First-principles data

SnGeO3 (R-3, rhombohedral); HSE06; computed bandgap 2.81 eV
wolframite InNbO4; DD-RSH-CAM; computed bandgap 5.75 eV
CaCu2As2(100) (P4/nmm, tetragonal), 6.2 Å film; HSEsol; computed bandgap 0.00 eV
MgZr2, (10-11) film, about 14 Å thick; WC; computed bandgap 0.00 eV